{"formula": "oxidation of the Ge–Ge bond in the Ge model cluster GeH2(GeH3)-GeH3 by aqueous H2O2", "case": "4 further explicit waters, etchant at 1 mol/L, one-step oxidation", "xc": "LC-ωPBE-D3(BJ)/SMD//B3LYP-D4", "remark": "this method missed its lab check", "Gibbs energy of the reactant complex relative to the separated reactants (25 °C) [kJ/mol]": 24.1, "Gibbs energy of the transition state relative to the separated reactants (2 Ge-O bonds form, Ge-Ge breaks and O-O breaks, 25 °C) [kJ/mol]": 189.1, "Gibbs energy of the product complex relative to the separated reactants (25 °C) [kJ/mol]": -329.7}
{"formula": "clean Y2O3(111) surface of the bixbyite phase", "case": "top Y atom (originally bonded to 5 O) carrying 3 Cl and 2 THF (the surface has 3 H on its O atoms), 1.94 nm² cell", "xc": "r2SCAN+rVV10", "remark": "a state may be metastable", "Bader charge of the Y atom [e]": 2.23, "total Bader charge of the ligands [e]": -2.44, "outward displacement of the Y atom [Å]": 1.01, "length of the Y atom's shortest bond to the surface [Å]": 2.17, "number of the Y atom's remaining bonds to the surface": 3}
{"formula": "a-HfO2 functionalized with OH at 6.7 groups/nm²", "case": "surface O atom (bonded to H and Hf, and to Al of the adsorbate; accepting an H bond from O; 2.0 Å below the adsorbate-free surface's top heavy atom) beside the adsorbed product of the step O-H* + AlMe2(OiPr) → O-AlMe(OiPr)* + CH4, coverage 0.84 per nm²", "xc": "r2SCAN on r2SCAN+rVV10 geometries", "remark": "one small patch, and a learned potential made the glass; the product may have lower forms", "Bader charge of O (ground state) [e]": -1.43, "Bader charge of O (with the core hole, counting its charge) [e]": -0.86}
{"formula": "theta-aluminium oxide", "case": "nitrogen–vacancy defect pair (NO–VO), charge 0, spin 1/2, on the O site with 3 Al at a mean 1.83 Å and the O site with 4 Al at a mean 1.93 Å, about Cs symmetry, nucleus: Al with 4 O at 1.87 to 1.95 Å and 1 N at 1.89 Å, 3.43 Å from the atom with the most spin, mean of 2 alike", "xc": "PBEsol on HSE06 geometries", "remark": "this charge is never the stable one", "quadrupole coupling eQVzz/h of ²⁷Al [MHz]": -12.4, "net spin on the atom (in its Voronoi cell) [electrons]": 0.089}
{"formula": "gaseous Co(CF3)(CO)3", "case": "name: tricarbonyl(trifluoromethyl)cobalt", "xc": "B2GP-PLYP-D3(BJ)//ωB97X-D3(BJ)", "remark": "not checked against measurements; a ground state's spin is unsure; spin-contaminated", "vertical electron affinity [eV]": 1.21}
{"formula": "a free-standing (101) film of 6 cation layers cut from tetragonal (P42/nmc) Hf0.5Zr0.5O2", "case": "indexed on a 3.6 × 3.6 × 5.2 Å cell, Hf and Zr in alternate planes, bare, doped with 2 Ga for Hf and 1 O vacancy per 45 Å² cell, dopants in the outermost cation layer", "xc": "one-shot HSE06 on r2SCAN+rVV10 orbitals and geometries", "remark": "not checked against measurements; the doped film is only metastable", "solution energy (taking up β-Ga2O3 and giving off monoclinic HfO2) [eV per Ga]": 0.123}
{"formula": "4H-carborundum", "case": "yttrium substitutional on silicon (YSi), on the quasi-cubic site of Si, net spin 0 μB at charge +1 and 1 μB at charge 0", "xc": "HISS", "remark": "the spin is unsure; may be a broken-symmetry spin state; such values missed their lab check", "vertical emission energy if radiative (electron capture at charge +1) [eV]": 2.67, "vertical photoionization energy (hole release from charge +1) [eV]": 1.01}
{"formula": "metallic rhodium", "sg": "Fm-3m, No. 225", "case": "vanadium atoms randomly occupying rhodium lattice sites, 12.0 per 100 lattice sites", "xc": "DFT-PBEsol", "density of states at the Fermi level [states/(eV atom)]": 1.1}